Simulation summary

We ran HSE06 on r²SCAN geometries on an O atom (bonded to 2 In, 1 Ga and 1 Zn at 1.84 to 2.45 Å) in reduced-density amorphous InGaZnO4 (ρ = 5.53 g cm⁻³) (defect-free, quenched sample 5) (remark: such values missed their lab check; a learned potential made the glass) and found that its ¹⁷O NMR quadrupolar coupling parameter C_Q is 3.63 MHz.
We ran LAK on r²SCAN geometries on an O atom (bonded to 1 In and 3 Zn; 2.87 Å from the defect) at an O vacancy (charge 0; the missing O was bonded to 1 In and 3 Zn; nearest metals In at 1.7 Å, Zn at 1.8 Å, Zn at 1.9 Å, Zn at 2.3 Å and Zn at 3.4 Å) in amorphous ternary oxide containing indium and zinc in a mole ratio of 1 to 3 (remark: such values missed their lab check; a learned potential made the glass) and found that its ¹⁷O NMR quadrupolar coupling parameter C_Q is -2.18 MHz.
We ran HSE06 on r²SCAN geometries on an O atom (bonded to 2 In and 1 Ga; to 3 In and 1 Ga without the defect; 3.71 Å from the defect) at interstitial H (charge +1; as a hydroxyl; nearest metals Zn at 2.4 Å, In at 2.5 Å, Zn at 2.6 Å, In at 2.7 Å and Ga at 3.0 Å) in amorphous indium gallium zinc oxide with an atomic ratio of In:Ga:Zn = 4:2:3 (remark: such values missed their lab check; a learned potential made the glass) and found that its ¹⁷O NMR quadrupolar coupling parameter C_Q is 4.26 MHz.
We ran LAK on r²SCAN geometries on an O atom (bonded to 4 In; 2.59 Å from the defect) at an O vacancy (charge +2; the missing O was bonded to 4 In; nearest metals In at 2.3 Å, In at 2.3 Å, In at 2.3 Å, In at 2.5 Å and In at 3.3 Å) in amorphous ternary oxide containing indium and zinc in a mole ratio of 1 to 1 (remark: such values missed their lab check; a learned potential made the glass; the structure isn't a minimum in HSE06; includes a lasting rearrangement of the glass) and found that its ¹⁷O NMR quadrupolar coupling parameter C_Q is 3.87 MHz.
We ran r²SCAN with semicore states on an O atom (bonded to 2 In and 2 Zn at 1.91 to 2.28 Å) in amorphous indium gallium zinc oxide with an atomic ratio of In:Ga:Zn = 4:1:1 (defect-free, quenched sample 4) (remark: such values missed their lab check; a learned potential made the glass) and found that its ¹⁷O NMR quadrupolar coupling parameter C_Q is 2.02 MHz.
When an O atom (bonded to 1 In, 1 Ga and 1 Zn; 3.34 Å from the defect) at interstitial H (charge +1; as a hydroxyl; nearest metals Ga at 2.3 Å, Zn at 2.4 Å, Ga at 3.3 Å, Zn at 3.3 Å and Zn at 3.4 Å) in amorphous indium gallium zinc oxide with an atomic ratio of In:Ga:Zn = 1:3:2 is calculated with r2SCAN meta-GGA (remark: such values missed their lab check; a learned potential made the glass), the ¹⁷O NMR quadrupolar coupling parameter C_Q is 4.31 MHz and the η (EFG) is 0.16.
We ran LAK on r²SCAN geometries on an O atom (bonded to 2 In and 2 Ga; 3.67 Å from the defect) at interstitial H (charge -1; as H on metal; nearest metals Ga at 1.8 Å, In at 2.0 Å, In at 2.7 Å, In at 3.0 Å and Ga at 3.0 Å) in amorphous indium gallium zinc oxide with an atomic ratio of In:Ga:Zn = 2:2:1 (remark: such values missed their lab check; a learned potential made the glass; usually not the lowest form at this charge) and found that its ¹⁷O NMR quadrupolar coupling parameter C_Q is -2.36 MHz.